## zircon (ZrSiO4), interstitial W, minimum-energy geometry along the jump path
PBEsol results
remark: the supercell may bias an open shell's anisotropy; not checked against measurements
lowest diagonal component of the elastic dipole tensor in its principal axes, for charge state +2 and a Fermi level at the valence band edge (positive if it swells the crystal): 12.5 eV
middle eigenvalue of the elastic dipole tensor, charge state +2, E_F at the valence band maximum (positive for lattice expansion): 13.4 eV
P_1 in the +2 charge state for E_F = E_v (elastic dipole principal values ordered P_1 ≥ P_2 ≥ P_3, positive for dilatation of the crystal): 24.9 eV

## c-Si, Au on a lattice site next to interstitial Na, minimum-energy configuration at every charge state
HSE06 results
remark: the spin is unsure
lowest diagonal component of the elastic dipole tensor in its principal axes, for charge state +1 and a Fermi level at the valence band edge (positive if it swells the crystal): 3.6 eV
middle eigenvalue of the elastic dipole tensor, charge state +1, E_F at the valence band maximum (positive for lattice expansion): 10.7 eV
P_1 in the +1 charge state for E_F = E_v (elastic dipole principal values ordered P_1 ≥ P_2 ≥ P_3, positive for dilatation of the crystal): 16.7 eV

## cubic Sc2O3 (space group Ia-3), interstitial Al, minimum-energy geometry along the jump path
r2SCAN results
remark: a rival form or path lies close; not checked against measurements
lowest diagonal component of the elastic dipole tensor in its principal axes, for charge state +3 and a Fermi level at the valence band edge (positive if it swells the crystal): 16.5 eV
middle eigenvalue of the elastic dipole tensor, charge state +3, E_F at the valence band maximum (positive for lattice expansion): 17.9 eV
P_1 in the +3 charge state for E_F = E_v (elastic dipole principal values ordered P_1 ≥ P_2 ≥ P_3, positive for dilatation of the crystal): 21.1 eV

## A-type La2O3, Sr incorporated on the La sublattice next to interstitial H, minimum-energy configuration at every charge state
DD-r2SCAN results
remark: the pair may not be bound; not checked against measurements
lowest diagonal component of the elastic dipole tensor in its principal axes, for charge state -2 and a Fermi level at the valence band edge (positive if it swells the crystal): 2.1 eV
middle eigenvalue of the elastic dipole tensor, charge state -2, E_F at the valence band maximum (positive for lattice expansion): 9.1 eV
P_1 in the -2 charge state for E_F = E_v (elastic dipole principal values ordered P_1 ≥ P_2 ≥ P_3, positive for dilatation of the crystal): 9.5 eV

## θ-Al2O3, N incorporated on the O sublattice next to Si incorporated on the Al sublattice, minimum-energy configuration at every charge state
DD-r2SCAN results
remark: the pair may not be bound; not checked against measurements
lowest diagonal component of the elastic dipole tensor in its principal axes, for charge state +2 and a Fermi level at the valence band edge (positive if it swells the crystal): -12.7 eV
middle eigenvalue of the elastic dipole tensor, charge state +2, E_F at the valence band maximum (positive for lattice expansion): 5.9 eV
P_1 in the +2 charge state for E_F = E_v (elastic dipole principal values ordered P_1 ≥ P_2 ≥ P_3, positive for dilatation of the crystal): 11.5 eV

## wurtzite AlN (space group P6_3mc), Zn incorporated on the Al sublattice next to Zn incorporated on the Al sublattice, minimum-energy configuration at every charge state
HSE06 results
remark: not checked against measurements
lowest principal value of the force dipole tensor at defect charge q = 0 (positive when it dilates the crystal): 5.0 eV
middle principal value of the elastic dipole tensor P_ij at q = 0 (positive = expands the crystal): 14.3 eV
maximum eigenvalue of the elastic dipole tensor P_ij for q = 0 (positive = expansive): 15.1 eV

## zinc-blende ZnS (space group F-43m), Ag on Zn's site next to Al on Zn's site, in its lowest form at each charge
r2SCAN results
remark: not checked against measurements
lowest diagonal component of the elastic dipole tensor in its principal axes, for charge state +1 and a Fermi level at the valence band edge (positive if it swells the crystal): 1.9 eV
middle eigenvalue of the elastic dipole tensor, charge state +1, E_F at the valence band maximum (positive for lattice expansion): 5.4 eV
P_1 in the +1 charge state for E_F = E_v (elastic dipole principal values ordered P_1 ≥ P_2 ≥ P_3, positive for dilatation of the crystal): 5.9 eV

## hexagonal GaN, Li incorporated on the Ga sublattice next to Mg incorporated on the Ga sublattice, minimum-energy configuration at every charge state
r2SCAN results
remark: the pair may not be bound; not checked against measurements
lowest diagonal component of the elastic dipole tensor in its principal axes, for charge state -3 and a Fermi level at the valence band edge (positive if it swells the crystal): 4.7 eV
middle eigenvalue of the elastic dipole tensor, charge state -3, E_F at the valence band maximum (positive for lattice expansion): 5.1 eV
P_1 in the -3 charge state for E_F = E_v (elastic dipole principal values ordered P_1 ≥ P_2 ≥ P_3, positive for dilatation of the crystal): 10.1 eV